amorphous InGaZnO4 (cooled at 3 K/ps), In atom (bonded to 6 O at 2.11 to 2.39 Å), defect-free, quenched sample 7 by HSE06 on r²SCAN geometries (remark: such values missed their lab check, which had only other elements; a learned potential made the glass) -> quadrupole coupling C_Q of ¹¹⁵In 256 MHz
tetragonal (P42/nmc) HfO$_{2}$:Ca with Ca at a cation-site fraction of 6.25% and compensating V_O at an O-site fraction of 3.12%, film constrained in plane to the (111) net of the polar phase, biaxially strained by -2%, own lowest-energy orientation, alloy modeled by one Hf$_{30}$Ca$_{2}$O$_{62}$ SQS by r²SCAN+rVV10 (remark: the tetragonal cell is distorted, and is tetragonal only on average) -> effective coordination number of Ca 6.9, mean bond length of Ca 2.367 Å, effective coordination number of Hf 6.7, mean bond length of Hf 2.124 Å, effective coordination number of O 3.4, mean bond length of O 2.132 Å
polar Pca2₁ ZrO$_{2}$ containing Mn on 3.12% of cation sites together with compensating O-site vacancies on 1.56% of O sites, zero external stress, single Zr$_{31}$MnO$_{63}$ SQS cell, concerted ferroelectric switching via tetragonal geometry by r²SCAN (remark: the same calculation in r2SCAN+rVV10 missed its lab check; real films switch at far lower fields) -> intrinsic coercive field from the path's steepest slope (forward) 8.7 MV/cm, intrinsic coercive field from the path's steepest slope (backward) 6.8 MV/cm
non-crystalline In–Ga–Zn oxide with [In]:[Ga]:[Zn] = 2:1:1, O atom (bonded to 1 In and 2 Ga; to 1 In, 2 Ga and 1 Zn without the defect; 2.60 Å from the defect) at interstitial H (charge -1; as a hydroxyl; nearest metals Ga at 2.4 Å, Zn at 2.6 Å, Ga at 2.6 Å, Ga at 2.6 Å and In at 2.9 Å) by r²SCAN (remark: not checked against measurements; a learned potential made the glass; the structure isn't a minimum in HSE06; metals trap two of the electrons, and in HSE06 such forms are almost never as stable as charge +1; includes a lasting rearrangement of the glass; without the cell's charged background, about 0.2 eV higher per unit of positive charge; with the core hole its sign may differ) -> initial-state O 1s binding-energy shift (relative to its element's mean in the defect-free film) 0.02 eV, initial-state O 1s binding-energy shift (relative to the same atom without the defect) -0.34 eV
non-crystalline In–Ga–Zn oxide with [In]:[Ga]:[Zn] = 3:1:1, O atom (bonded to 3 In and 1 Zn; 2.95 Å from the defect) at an O vacancy holding one H (charge +1; as H on metal; the missing O was bonded to 2 In and 1 Zn; nearest metals In at 1.9 Å, In at 2.2 Å, Zn at 3.0 Å, Ga at 3.2 Å and In at 3.7 Å) by HSE06 on r²SCAN geometries (remark: such values missed their lab check; a learned potential made the glass; includes a lasting rearrangement of the glass) -> quadrupole coupling C_Q of ¹⁷O 1.21 MHz
C40 tantalum disilicide in #180, r2SCAN-optimized geometry by LAK -> mean Fermi velocity 5.59 ×10⁵ m/s
Al$_{2}$O$_{3}$ with an amorphous structure, reaction Al-O + HCl → Al-Cl + H-O of one molecule with one Al-O bond, representative scissile bond of 1.79 Å, attacked Al center 4-fold coordinated by O, departing O 3-fold by Al, angled 125° and 134° from that bond by PBE0-D3(BJ) on r²SCAN+rVV10 geometries (remark: a learned potential made the glass; the molecule falls apart with no barrier) -> calculated gap of the cell at Γ (in the product) 6.16 eV
fourth transition state in the aqueous cleavage of the Hf-O bond of Hf(OH)3-OZr(OH)3 (a cluster model of doped or mixed HfO2) by HF2⁻, 3 further explicit waters, etchant at 1 mol/L, a path on which the metal first binds the new group; at this point: Hf-O breaks by ωB97M-V/SMD//B3LYP-D4 -> Hf-O Wiberg bond order (bond to the leaving group) 0.06, intrinsic atomic orbital charge on the central Hf 1.83 e, intrinsic atomic orbital charge on the leaving O -0.88 e
single Ni adatom on freestanding graphene with one C vacancy, lattice expanded 4% in both in-plane directions, at its landing site by r²SCAN+rVV10 -> Bader charge of Ni 0.61 e, Hirshfeld moment of Ni 0.00 μB, net spin moment 0 μB, shortest Ni-C distance 1.80 Å
single O$_{2}$ molecule in an interstitial position in amorphous 2:1 Ga-Zn oxide, at a site next to a void, relaxing in charge state 0 to triplet O$_{2}$ with one O–Zn bond of 2.44 Å and the other O not bonded to any metal by HSE (remark: a learned potential made the glass; not checked against measurements, and a related check on crystals missed; one site in one model) -> transition level below conduction band (0/-2) 0.81 eV, transition level below conduction band (0/-1) 0.92 eV, transition level below conduction band (-1/-2) 0.70 eV
CaF2-type nickel disilicide by RPBE//rev-vdW-DF2 (remark: not checked against measurements) -> harmonic free energy of formation at 200 °C -0.325 eV/atom, harmonic free energy of formation at 300 °C -0.326 eV/atom, harmonic free energy of formation at 400 °C -0.327 eV/atom
Si(100)-(2×1), with one OH and one H on each dimer, and every OH on the same side of the row, N atom (bonded to 2 C and Ta; N-C 1.45 to 1.46 Å, N-Ta 1.98 Å) of intact adsorbed Ta(NMe2)5, coverage 0.85 per nm² by r²SCAN+rVV10 -> height above the adsorbate-free surface's top heavy atom 4.5 Å
3C-carborundum, interstitial Al atom, charge state +3, free-carrier scattering neglected, defect concentration 1 × 10²⁰ cm⁻³ by PBEsol (partly with r²SCAN force constants) + T-matrix and Boltzmann transport (remark: the same calculation in r2SCAN missed its lab check on dopants that give free carriers; the defect's scattering is probably a little low; may not be converged in the phonon mesh) -> reduction of the lattice thermal conductivity at 300 K 45 %, added thermal resistivity at 300 K 1.7 m K/kW
conversion of surface-bound WF$_{5}$ and AlH$_{3}$F into surface-bound WHF$_{5}$ and AlH$_{2}$F on W(110) by r²SCAN+rVV10//rev-vdW-DF2 (remark: the same calculation in rev-vdW-DF2 missed its lab check; only an estimate, as no saddle converged; further bonds break past the saddle) -> activation barrier from the separately adsorbed reactants 1.01 eV
ion-pair process e⁻ + Rh(CO)(NH$_{3}$) → [Rh(NH$_{3}$)]⁻ + [CO]⁺ + e⁻ (gas phase) by CCSD(T)//ωB97X-D3(BJ) (remark: not checked against measurements) -> thermochemical threshold energy at 0 K 16.38 eV
R-stacked bilayer BN switching from Ab Bc to Ab Ca stacking by interlayer sliding, ε$_{xx}$ = ε$_{yy}$ = -4%, atomic planes listed from the bottom, A/B/C for anions and a/b/c for cations by optB86b-vdW (remark: the same calculation in r2SCAN+rVV10 missed its lab check; sensitive to the choice of valence shells) -> width of a shear domain wall (Frenkel-Kontorova model) 7.15 nm
non-crystalline In-Ga oxide of metal composition In:Ga = 1:5, Ga atom (neighbours O at 1.86, 1.89 and 1.89 Å; nearest metal Ga at 2.86 Å; 1.94 Å from the defect) with the most spin in its sphere at an O vacancy holding one H (charge 0; as H on metal; the missing O was bonded to 3 Ga; nearest metals Ga at 1.9 Å, Ga at 1.9 Å, Ga at 2.0 Å, Ga at 3.1 Å and Ga at 3.6 Å) by r²SCAN (remark: a learned potential made the glass; this form is never the stable one in HSE06) -> net s spin on the atom (in its PAW sphere) 0.196 electrons, net p spin on the atom (in its PAW sphere) 0.152 electrons, net d spin on the atom (in its PAW sphere) -0.005 electrons
HCOOH* + Cl* -> HCOO* + HCl* on Rh (111) by optB88-vdW//rev-vdW-DF2 (remark: not checked against measurements) -> reaction energy (each species adsorbed separately) 0.82 eV
Si$_{3}$H$_{8}$* → SiH$_{3}$SiH$_{2}$SiH$_{2}$* + H* on Ni/Si-terminated NiSi(111) by RPBE//rev-vdW-DF2 (remark: the reactant is unbound in this method, so this means little) -> activation barrier from the adsorbed reactant 0.10 eV
iridium in #225, isolated 0.67 nm thick (111) slab, 3 atomic layers thick, top surface covered by an ordered nitrogen overlayer at 7.8 atoms nm⁻² by PBEsol on rescaled r²SCAN geometries -> density of states at the Fermi level (per atom of the conductor) 0.963 states/(eV atom)
CH$_{3}$C(O)$_{2}$CHC(CH$_{2}$)O* + O* -> CH$_{3}$C(O)$_{2}$CHC(CH)O* + OH* on Ru (10-15) by harmonic transition-state theory on rev-vdW-DF2 (remark: this method missed its lab check on barriers) -> log10 of the forward rate constant in s⁻¹ (200 °C, per site at unit coverages) -5.2, log10 of the forward rate constant in s⁻¹ (300 °C, per site at unit coverages) -2.0, log10 of the forward rate constant in s⁻¹ (400 °C, per site at unit coverages) 0.2, log10 of the backward rate constant in s⁻¹ (300 °C, per site at unit coverages) 4.1
layered hexagonal (held flat) GaN with Ca on 4.17% of the cation sites and Hf on 4.17% of the cation sites, stress-free, one quasi-random Ga44Ca2Hf2N48 cell by r²SCAN+rVV10 -> mean Bader charge of Ga 1.69 e, mean Bader charge of Ca 1.42 e, mean Bader charge of Hf 2.39 e, mean Bader charge of N -1.71 e
organosilicate glass (SiCOH) with two methyl groups to three Si (modelled as Si27C18O45H54), reaction Si-O + H2 → Si-H + H-O of one molecule with one Si-O bond, at one 1.63 Å bond picked for a low transition state, with the attacked Si bonded to 3 O and 1 C, and the leaving O to 2 Si at an angle of 134° to the bond by PBE0-D3(BJ) on r²SCAN+rVV10 geometries (remark: barely checked against measurements; the glass is a bond-switching model; probably about 0.2 eV too low, to judge by coupled cluster on molecules) -> transition-state energy (relative to the free gas and the empty glass) 2.36 eV, activation barrier (from the molecule's lowest state beside the bond) 2.33 eV
clean (100)-oriented TiN surface, tricarbonyl(cycloheptatriene)molybdenum adsorbed on a full inhibitor layer of butanal (bound by butanal → C4H7O* + ½ H2; 5.6 per nm²), less one molecule per cell,, 1.78 nm² periodic slab model by r²SCAN+rVV10 (remark: not checked against measurements) -> molecular adsorption energy (negative if bound) -0.67 eV